Simulation summary

1. ScIn2Al2GaN6 (space group Cm): PBE computed electronic band gap 1.45 eV